Calculated properties

1. Ti3Nb3Rh4Cu4Al2 [Fmm2, orthorhombic]: DFT-LDA (remark: doubtful: it includes the strain energy of another functional's geometry) enthalpy of mixing ΔH_mix from the Pmm2 end members Ti3Rh2Cu2Al and Nb3Rh2Cu2Al -5.411 meV atom⁻¹